Calculated properties

crystal, space group, case, theory, P off-site displacement [angstrom]
Cu, Fm-3m, "N-P pair (interstitial N and P on Cu's site), 108-site supercell, 1.67 Å apart, sharing no host neighbours, N beside 4 Cu", r²SCAN, 0.56